DFT results

rutile SnO2 [P42/mnm], N on O's site, charge -1 by HSE06 -> d(N–Sn) for the 3 closest Sn atoms 2.01 angstrom, harmonic nitrogen–tin stretch constant for the 3 closest tin atoms 14.5 eV/Å², d_NN(N–O) 2.66 angstrom, k_stretch(N–O) for the nearest O 5.0 eV/Å²